DFT results

AgFe2Cl8 (C2/m) | r²SCAN+U+rVV10 | net magnetization 0.00 μB per atom
NpRb2O2Br4 (C2/m) | r²SCAN+U | net magnetization 0.00 μB per atom